Simulation summary

* an O vacancy with added S near the interface of amorphous Al2O3 on amorphous SiO2, 0.6 Å into the amorphous Al2O3 from interface 1: DFT-HSE06 (remark: one site in one model; its depth differs with its charge) net spin moment (charge state +2) 0.00 μB, length of the S atom's shortest bond, to O (charge state +2) 1.685 Å, intrinsic atomic orbital (IAO) charge of the S atom (charge state +2) 0.13 e
* oxygen interstitial (O_i) in the vicinity of the monolayer WSe2/a-HfO2 interface, 0.2 Å into the monolayer WSe2 from interface 1, bonded to 1 Hf + 1 Se at charge 0, bonded to 3 Hf at charge -2: HSE06+D3(BJ) (remark: one site in one model; the defect moves or rebonds away from this site; its depth differs with its charge) net spin moment (charge state -2) 0.00 μB, length of the O atom's shortest bond, to Hf (charge state -2) 2.024 Å, intrinsic atomic orbital (IAO) charge of the O atom (charge state -2) -0.81 e
* V_O–NH complex near the o-HfO2(100)/a-SiO2 interface, in orthorhombic HfO2, 0.3 Å from interface 1: DFT-HSE06 (remark: one site in one model) net spin moment (charge state +1) 1 μB, largest Hirshfeld spin of one atom, on O (charge state +1) 0.56 μB
* Sb on Si's site near the interface of SiO2 on the polar faces of 4H-SiC, 1.3 Å into the 4H-SiC from interface 2, the C face, (000-1), of 4H-SiC against SiO2, at a site bonded to 4 C: DFT-HSE06 (remark: one site in one model) net spin moment (charge state -1) 0.00 μB, length of the Sb atom's shortest bond, to C (charge state -1) 2.048 Å, intrinsic atomic orbital (IAO) charge of the Sb atom (charge state -1) 1.49 e
* C substituting for O, with H added, near the a-SiO2/a-InGaZnO4 interface, distance from interface 2 into the amorphous InGaZnO4: 2.5 Å: DFT-HSE06 (remark: one site in one model; the passivant doesn't stay bonded at the defect) net spin moment (charge state +6) 1 μB, largest Hirshfeld spin of one atom, on In (charge state +6) 0.40 μB
* gallium vacancy in the vicinity of the interface between a pseudomorphic Al0.25Ga0.75N layer and GaN(0001), in Al0.25Ga0.75N, 1.6 Å from interface 1 (GaN (0001), Ga face, against Al0.25Ga0.75N), 4 N first neighbours: DFT-HSE06 (remark: one site in one model; the defect moves or rebonds away from this site) net spin moment (charge state +4) 1 μB, shortest distance across the vacancy, N-N (charge state +4) 1.26 Å, largest Hirshfeld spin of one atom, on N (charge state +4) 0.75 μB
* Ga dangling bond (backed by three N) with Si in place of the Ga near the interface of HfO2 on GaN(0001), interface 1 (HfO2 on Ga-polar GaN(0001)), 0.7 Å into the GaN: DFT-HSE06 (remark: one site in one model) net spin moment (charge state +1) 1 μB, length of the Si atom's shortest bond, to N (charge state +1) 1.785 Å, intrinsic atomic orbital (IAO) charge of the Si atom (charge state +1) 1.11 e, largest Hirshfeld spin of one atom, on Si (charge state +1) 0.58 μB
* near-interface Ga dangling bond (three N neighbours) with an extra S, SiO2 on polar-face GaN, interface 1 (SiO2 on Ga-polar GaN(0001)), 0.7 Å into the GaN: DFT-HSE06 (remark: one site in one model; the passivant also bonds to other atoms) net spin moment (charge state +1) 0.00 μB, length of the S atom's shortest bond, to O (charge state +1) 1.785 Å, intrinsic atomic orbital (IAO) charge of the S atom (charge state +1) 0.34 e
* H_i near the Al2O3/InP(001) interface with In termination, 9.1 Å into the InP from interface 1, the upper cation-terminated (001) face of InP against Al2O3, bonded to 1 P at charge +1, bonded to 1 In at charge -1: DFT-HSE06 (remark: one site in one model) net spin moment (charge state 0) 1 μB, length of the H atom's shortest bond, to P (charge state 0) 1.455 Å, intrinsic atomic orbital (IAO) charge of the H atom (charge state 0) -0.01 e, largest Hirshfeld spin of one atom, on In (charge state 0) 0.34 μB
* N dangling bond back-bonded to two Si with H added, near the interface of Si3N4 with the polar faces of GaN, interface 2, GaN (000-1) (N face)/amorphous Si3N4, d = 2.5 Å into the Si3N4: DFT-HSE06 (remark: one site in one model) net spin moment (charge state 0) 0.00 μB
* P on O's site in free-standing monolayer BiOCl: DFT-HSE06 (remark: such sites, shapes and spins missed their lab check) net spin moment (charge +2) 1 μB, distance from the P atom to its nearest neighbour, O (charge +2) 1.59 Å, Bader charge of the P atom (charge +2) 0.66 e, net spin moment (charge +1) 0.0 μB, distance from the P atom to its nearest neighbour, O (charge +1) 1.61 Å, Bader charge of the P atom (charge +1) 0.43 e
* N vacancy plus H close to the interface between SiO2 and a polar face of Al0.25Ga0.75N, in Al0.25Ga0.75N, 1.3 Å from the metal-polar Al0.25Ga0.75N(0001)/SiO2 interface (no. 1): DFT-HSE06 (remark: one site in one model; its depth differs with its charge) net spin moment (charge state -1) 1 μB, length of the H atom's shortest bond, to Al (charge state -1) 1.539 Å, intrinsic atomic orbital (IAO) charge of the H atom (charge state -1) -0.14 e, largest Hirshfeld spin of one atom, on Ga (charge state -1) 0.43 μB
* S on Si's site with added H near the interface of SiO2 on Si(001) (model 3), 3.7 Å into the Si from interface 1: DFT-HSE06 (remark: one site in one model) net spin moment (charge state -1) 0.00 μB
* substitutional N on an O site near the amorphous Al2O3/amorphous In3GaZn2O8 interface, distance to interface 1 = 6.9 Å, in a-In3GaZn2O8, nearest neighbors 1 × Ga, 1 × In, 2 × Zn: DFT-HSE06 (remark: one site in one model) net spin moment (charge state +1) 0.00 μB, length of the N atom's shortest bond, to O (charge state +1) 1.472 Å, intrinsic atomic orbital (IAO) charge of the N atom (charge state +1) -0.88 e
* Ga dangling bond (backed by two As and one O) with Si in place of the Ga near the interface of Al2O3 on Ga-terminated GaAs(001), 0.7 Å into the GaAs from interface 1, its upper cation-terminated (001) face against Al2O3: DFT-HSE06 (remark: one site in one model) net spin moment (charge state -1) 1 μB, length of the Si atom's shortest bond, to As (charge state -1) 2.407 Å, intrinsic atomic orbital (IAO) charge of the Si atom (charge state -1) -0.01 e, largest Hirshfeld spin of one atom, on Si (charge state -1) 0.54 μB
* N dangling bond (backed by two Si) with Se in place of the N near the interface of Si3N4 on the polar faces of Al0.25Ga0.75N, a-Si3N4, 3.3 Å from interface 1 on metal-polar Al0.25Ga0.75N(0001): DFT-HSE06 (remark: one site in one model) net spin moment (charge state -1) 1 μB, length of the Se atom's shortest bond, to Si (charge state -1) 2.309 Å, intrinsic atomic orbital (IAO) charge of the Se atom (charge state -1) -0.49 e, largest Hirshfeld spin of one atom, on Se (charge state -1) 0.32 μB